DFT results

Compound	Case	Method	Remark	Result
Sn migration along the fcc Rh Σ11 (113)[1-10] symmetric tilt GB	-	DFT-PBEsol	the same calculation in r2SCAN missed its lab check	activation energy including any defect formation (along [1-10]) 2.56 eV; activation energy including any defect formation (along [33-2]) 3.39 eV; activation energy in the easiest direction minus the bulk's -1.19 eV; activation energy in the easiest direction minus the bulk's, plus the segregation energy -1.51 eV
Al diffusion along the coincidence interface of Cu(111) with Al-terminated wurtzite AlN(0001)	matched at 13:9 surface cells, rotated by 13.9°, AlN strained by -2.2% and -2.2%	DFT-PBEsol	the same calculation in r2SCAN missed its lab check; an idealized interface	activation energy including any defect formation (along [-101]) 1.86 eV; activation energy including any defect formation (along [1-21]) 1.86 eV; activation energy in the easiest direction minus the bulk's -0.13 eV; activation energy in the easiest direction minus the bulk's, plus the segregation energy -0.12 eV